Computed values

According to TASK, As2 Br2 Se1 Te1 (space group Pm, monoclinic) has a me* of 0.65 mₑ.
At the vdW-DF3-opt2 level, the beryllium silver hafnium sulfide BeAg2HfS4 (space group I-42m, tetragonal) (remark: doubtful) shows a me* of 3.37 mₑ.
According to HSE06+D3, CH4N2Se (space group P-421m, tetragonal) ((001)-plane biaxial strain: +3%, cell clamped out of plane) (remark: doubtful) has a me* of 1.86 mₑ.
At the r²SCAN+rVV10 level, C7 F5 N1 (space group Pc, monoclinic) (remark: doubtful) shows a me* of 4.70 mₑ.
At the LDA level, Mg6SSe2Te3 (space group Pm) shows a me* of 0.17 mₑ.
According to LDA, Mn2 Se4 Si1 (space group I-42m, tetragonal) has a me* of 1.02 mₑ.
At the GAM level, the gallium indium oxide GaInO3 (space group P2/m, monoclinic) shows a me* of 0.23 mₑ.
According to HLE17, Ca2 Cd1 I2 O2 (space group C2/m, monoclinic) has a me* of 0.45 mₑ.
At the r²SCAN level, the rubidium palladium hydride Rb2PdH6 (space group Fm-3m, cubic) ((001)-plane biaxial strain: -0.5%) (remark: doubtful) shows a me* of 0.70 mₑ.
At the HLE16 level, C7 Si4 Ti3 (space group R3m, rhombohedral) ((0001)-plane biaxial strain: +2.4%) (remark: doubtful) shows a me* of 1.01 mₑ.
According to r²SCAN, Pb4SnS2Se3 (space group R-3m) (remark: doubtful) has a me* of 0.14 mₑ.
At the PBEsol+D3(BJ) level, In3Al3P2As4 (space group P3m1) (-1.5% biaxial strain in the (0001) plane) (remark: doubtful) shows a me* of 0.07 mₑ.
At the rev-vdW-DF2 level, the indium gallium aluminum sulfide InGaAlS3 (space group Cm, monoclinic) shows a me* of 0.38 mₑ.
At the TASK level, BaCaBiBr (space group R-3m) shows a me* of 0.85 mₑ.
According to r²SCAN-L, the scandium silver oxide ScAgO2 (space group P63/mmc, hexagonal) (same cell size and shape as LuAgO2) has a me* of 0.59 mₑ.
At the PBEsol level, As1 Ga1 O3 (space group R3m, rhombohedral) shows a me* of 0.36 mₑ.
According to HSE06, Br6 I3 Li1 Rb2 (space group C2/m, monoclinic) has a me* of 0.79 mₑ.
According to PBEsol, Al2 As1 Ga3 P4 (space group R3m, rhombohedral) (same cell size and shape as Ga3Al2P4Sb) (remark: doubtful) has a me* of 0.10 mₑ.
According to PBEsol, the aluminum gallium nitride AlGaN2 (space group P3m1, trigonal) (uniaxial strain ε = +2.4% along [0001]) has a me* of 0.22 mₑ.
According to HSE06, cassiterite (SnO2) has a me* of 0.23 mₑ. Experiment gives it an electron mass of 0.3 m_e (density-of-states).
According to HISS, delafossite CuInO2 (under +3% shear between [1-100] and [11-20]) has a me* of 0.48 mₑ.
At the PBEsol level, monoclinic FeNbO4 (space group P2/c, monoclinic) ((001)-plane biaxial strain: +2%) (remark: doubtful: two programs disagree under PBEsol) shows a me* of 2.60 mₑ.
According to GAM, FePSe (space group P21/c) (+1.5% uniaxial strain along [001]) (remark: doubtful: the gap is so narrow that the bands may be inverted) has a me* of 2.24 mₑ.
At the MS2 level, the strontium lead hafnium oxide SrPbHf2O6 (space group P4/mmm, tetragonal) shows a me* of 0.79 mₑ.
At the r²SCAN level, the indium sulfide InS (space group Pnnm, orthorhombic) (under +1.5% shear between [010] and [001]) shows a me* of 0.37 mₑ. As measured, unstrained InS (orthorhombic, Pnnm) has an electron mass of 0.4 m_e.
At the revTPSS level, C4 Hf1 Si3 (space group Amm2, orthorhombic) shows a me* of 0.42 mₑ.
According to PBEsol, S1 Se2 Te3 Zn6 (space group Pm, monoclinic) ((001)-plane biaxial strain: +3%, cell clamped out of plane) has a me* of 0.08 mₑ.
According to LDA, the strontium lanthanum tin oxide SrLa2SnO6 (space group R-3, rhombohedral) has a me* of 0.50 mₑ.
At the rVV10 level, C6H8N10O10 (space group P-1) shows a me* of 4.06 mₑ.
According to HISS, C2H4O2SSe (space group Pc) has a me* of 1.04 mₑ.
According to PBEsol, brookite TiO2 (space group Pbca, orthorhombic) (under +3.6% shear between [001] and [100]) has a me* of 1.45 mₑ. In experiments on unstrained TiO2 (anatase, I41/amd), the electron mass is 1 m_e (single crystal).
According to r²SCAN+D3(BJ), C6H8O4 (space group P1, triclinic) ((010)-plane biaxial strain: +3.6%) (remark: doubtful) has a me* of 3.14 mₑ.